DFT results

## CaYAu2Ge2 (P-3m1)
HSE06 hybrid DFT results
density of states within about 0.2 eV of the Fermi energy: 0.440 states/eV per atom
arithmetic mean of the Voigt and Reuss shear moduli: 38.84 GPa
aggregate Young's modulus Y (VRH): 98.81 GPa
second-order elastic constant C11: 165.6 GPa
second-order elastic constant C12: 61.85 GPa
second-order elastic constant C13: 50.07 GPa

## Zr3MoSi2 (Cmmm)
HSE06 hybrid DFT results
density of states within about 0.2 eV of the Fermi energy: 0.568 states/eV per atom

## TiNiCuAl (F-43m), +1% biaxial strain in the (001) plane
HSE06 hybrid DFT results
density of states within about 0.2 eV of the Fermi energy: 0.330 states/eV per atom
average band velocity magnitude at E_F: 4.284 10⁵ m/s
E_strain: 1.408 meV per atom
avg. in-plane stress (+ = tension): 1.709 GPa

## Hf3TiCN3 (P4/mmm)
r2SCAN+D3(BJ)-ATM+SOC results
density of states within about 0.2 eV of the Fermi energy: 0.301 states/eV per atom

## MoCuPt intermetallic (I4mm, #107)
rSCAN results
density of states within about 0.2 eV of the Fermi energy: 0.489 states/eV per atom
average band velocity magnitude at E_F: 5.099 10⁵ m/s

## tungsten vanadium carbide WV2C2 (R-3m, #166)
TPSS results
density of states within about 0.2 eV of the Fermi energy: 0.723 states/eV per atom

## Ta2CTe2 (R-3m, #166), constrained to the Ta2CSe2 lattice
r2SCAN meta-GGA results
density of states within about 0.2 eV of the Fermi energy: 0.177 states/eV per atom

## WNbC2 (Pmm2), on the lattice of WMoC2
DFT (PBEsol) results
density of states within about 0.2 eV of the Fermi energy: 0.574 states/eV per atom
average band velocity magnitude at E_F: 3.983 10⁵ m/s

## NbPdAl intermetallic (P6_3/mmc, #194)
mBEEF results
density of states within about 0.2 eV of the Fermi energy: 0.658 states/eV per atom

## ZrNb2W3 intermetallic (P4/mmm, #123)
DFT-LDA results
density of states within about 0.2 eV of the Fermi energy: 1.006 states/eV per atom

## Sc7In intermetallic (Fm-3m, #225)
sX-LDA results
density of states within about 0.2 eV of the Fermi energy: 0.887 states/eV per atom

## Cu2Al (Fm-3m), on the lattice of Au2Al
HISS results
density of states within about 0.2 eV of the Fermi energy: 0.385 states/eV per atom
average band velocity magnitude at E_F: 12.09 10⁵ m/s

## zirconium molybdenum nitride ZrMo3N2 (Amm2, #38)
r2SCAN+D3(BJ) results
density of states within about 0.2 eV of the Fermi energy: 0.580 states/eV per atom

## TiRuRhSn (F-43m)
DFT-LDA results
density of states within about 0.2 eV of the Fermi energy: 1.195 states/eV per atom
average band velocity magnitude at E_F: 1.936 10⁵ m/s

## VZn3 intermetallic (Pm-3m, #221)
vdW-DF-cx results
density of states within about 0.2 eV of the Fermi energy: 0.477 states/eV per atom
average band velocity magnitude at E_F: 3.720 10⁵ m/s

## PdAgZn2 intermetallic (Fm-3m, #225)
N12 results
density of states within about 0.2 eV of the Fermi energy: 0.310 states/eV per atom
average band velocity magnitude at E_F: 11.48 10⁵ m/s
arithmetic mean of the Voigt and Reuss shear moduli: 27.20 GPa
aggregate Young's modulus Y (VRH): 76.03 GPa
second-order elastic constant C11: 130.7 GPa
second-order elastic constant C12: 120.5 GPa

## TiTa7 intermetallic (P4/mmm, #123)
SOGGA results
density of states within about 0.2 eV of the Fermi energy: 1.504 states/eV per atom

## MoNi intermetallic (Pmma, #51), sheared by +4.5% between the [001] and [100] axes
DFT (PBEsol) results
density of states within about 0.2 eV of the Fermi energy: 0.896 states/eV per atom
average band velocity magnitude at E_F: 3.228 10⁵ m/s
E_strain: 8.589 meV per atom
shear stress σ_s: 4.748 GPa

## WRuAl2 intermetallic (Amm2, #38)
r2SCAN meta-GGA results
density of states within about 0.2 eV of the Fermi energy: 0.677 states/eV per atom

## rock-salt zirconium nitride (Fm-3m, #225), under uniaxial strain of -3% in the [111] direction
TPSS results
density of states within about 0.2 eV of the Fermi energy: 0.318 states/eV per atom
average band velocity magnitude at E_F: 10.24 10⁵ m/s

## β-zirconium monosilicide (Cmcm, #63)
rSCAN results
density of states within about 0.2 eV of the Fermi energy: 0.267 states/eV per atom
average band velocity magnitude at E_F: 5.089 10⁵ m/s

## Mo3Pb (Pm-3n), on the lattice of Mo3Sn
DFT (PBEsol) results
density of states within about 0.2 eV of the Fermi energy: 0.622 states/eV per atom

## YPd intermetallic (Cmcm, #63), constrained to the YNi lattice
rev-vdW-DF2 results
remark: doubtful: it relaxed to a cell whose proportions differ from the given one's by over 8%
density of states within about 0.2 eV of the Fermi energy: 0.659 states/eV per atom
average band velocity magnitude at E_F: 4.692 10⁵ m/s

## manganese germanide Mn2Ge (P6_3/mmc, #194)
r2SCAN+rVV10 results
density of states within about 0.2 eV of the Fermi energy: 0.471 states/eV per atom
near-E_F spin polarization: -15.66 %
largest local spin magnetic moment μ_spin: 3.427 μ_B